## ZnSnO3 [C2/m]
rigid-ion Morse (force field) results
remark: without LO-TO splitting
ω_max(Γ): 786 cm⁻¹

## TiCo₆Ge₆ [P6/mmm, #191], (101̄1) surface plane, 3.8 Å thick film
r2SCAN meta-GGA results
density of states N(E) averaged over approximately E_F ± 0.2 eV: 0.987 states/eV per atom